Compound; Functional; Length of the reacting Re–F bond in the first reactant [Å]; Mayer's bond order for the reacting rhenium-fluorine bond in the first-listed reactant; net charge on the Re atom in reactant 1 by Hirshfeld partitioning [e]; Si–Cl bond length (reacting bond, second reactant) [Å]; MBO of the reacting Si–Cl bond in reactant 2; q(Si) (Hirshfeld, second reactant) [e]
exchange reaction ReF6(g) + SiCl4(g) → ReClF5(g) + SiCl3F(g); ωB97X-D3(BJ); 1.82; 1.07; 0.92; 2.02; 1.25; 0.34